r2SCAN+rVV10 on rescaled r2SCAN geometries gives P trapped at a vacancy of Ti in TiN (Fm-3m) (P next to 3 N, including the vacancy's formation, P taken from PH3 with release of H2, removed Ti referred to the pure element) (remark: not checked against measurements) a heat of solution without zero-point correction of 6.24 eV and a solution energy E_sol with r²SCAN ZPE of 6.07 eV.

DFT-r2SCAN predicts that F bound to the C vacancy in tantalum carbide Ta2C (P-3m1) (F uptake from HF with H2 evolution, at a site bordered by 6 Ta, counting the cost of creating the vacancy by moving one C to its elemental phase) (remark: not checked against measurements) has a heat of solution without zero-point correction of 4.41 eV and a dissolution energy including zero-point vibrational energy of 4.34 eV.

RPBE on rescaled r2SCAN geometries predicts that Cl trapped at a vacancy of Ni in Ni3Si (Pm-3m) (Cl next to 4 Ni and 4 Si, including the vacancy's formation, Cl taken from HCl with release of H2, removed Ni referred to the pure element) (remark: not checked against measurements) has a heat of solution without zero-point correction of 4.82 eV and a solution energy E_sol with r²SCAN ZPE of 4.83 eV.

optB86b-vdW on r2SCAN geometries predicts that chromium in an interstitial position in tantalum boride TaB2 (P6/mmm) (remark: not checked against measurements; it pushes an atom of B off its site) has a Cr defect formation energy (reference: elemental bulk Cr) of 6.40 eV.

optB86b-vdW on r2SCAN geometries gives a zirconium atom occupying a tantalum lattice site in tantalum nitride Ta2N (P-31m) (rich limits from the elemental reference phases or the onset of spontaneous vacancy formation, neglecting secondary compound phases) (remark: not checked against measurements) a Zr impurity formation energy in the Ta-rich limit, referenced to bulk Zr of -0.63 eV and a Zr impurity formation energy in the N-rich limit, referenced to bulk Zr of -2.17 eV.

DFT-r2SCAN predicts that a zirconium atom occupying a nickel lattice site in nickel silicide Ni2Si (Pnma) (lowest-energy inequivalent site, rich limits bounded by the elemental phases or spontaneous vacancy formation, competing compounds not considered) (remark: not checked against measurements) has a Zr impurity formation energy in the Ni-rich limit, referenced to bulk Zr of 1.02 eV and a Zr impurity formation energy in the Si-rich limit, referenced to bulk Zr of 0.23 eV.

PBEsol on r2SCAN geometries gives a rhodium atom occupying a titanium lattice site in titanium silicide TiSi (Pnma) (rich limits from the elemental reference phases or the onset of spontaneous vacancy formation, neglecting secondary compound phases) (remark: not checked against measurements) a Rh impurity formation energy in the Ti-rich limit, referenced to bulk Rh of 1.36 eV and a Rh impurity formation energy in the Si-rich limit, referenced to bulk Rh of -0.35 eV.

PBEsol on r2SCAN geometries predicts that a germanium atom occupying a molybdenum lattice site in molybdenum carbide Mo2C (Pbcn) (rich limits from the elemental reference phases or the onset of spontaneous vacancy formation, neglecting secondary compound phases) (remark: not checked against measurements) has a Ge impurity formation energy in the Mo-rich limit, referenced to bulk Ge of 2.75 eV and a Ge impurity formation energy in the C-rich limit, referenced to bulk Ge of 2.45 eV.

DD-PBE0 on r2SCAN geometries predicts that an extra Ti atom in organosilicate glass (SiCOH) with CH2 as a quarter of its bridges (charge 0, mean over cells' lowest sites) (remark: not checked against measurements; the glass is a bond-switching model) has an E_sol (ref. free Ti atom) of -2.17 eV.

r2SCAN+rVV10 on rescaled r2SCAN geometries gives Cl bound to the N vacancy in titanium nitride Ti2N (P42/mnm) (Cl adjacent to 6 Ti, relative to the defect-free crystal and gas-phase Cl2, pure N as reservoir for the removed N) (remark: not checked against measurements) a heat of solution without zero-point correction of 4.13 eV and a solution energy E_sol with r²SCAN ZPE of 4.19 eV.

r2SCAN on r2SCAN+rVV10 geometries gives one N2 molecule in amorphous MgAl2O4 (at one cell's lowest site, centred 2.28 Å from the nearest atom of the undisturbed glass, closest contact N to Mg 2.10 Å) (remark: not checked against measurements; a learned potential made the glass; bonds of the glass change) a gas insertion energy E_ins (w.r.t. the free gas, negative for binding) of 0.98 eV.

DD-PBE0 on r2SCAN geometries predicts that interstitially incorporated Mo in amorphous GeSe (total cell charge 0, mean over cells of the lowest-energy site) (remark: not checked against measurements; a learned potential made the glass) has an E_sol (ref. free Mo atom) of -5.40 eV.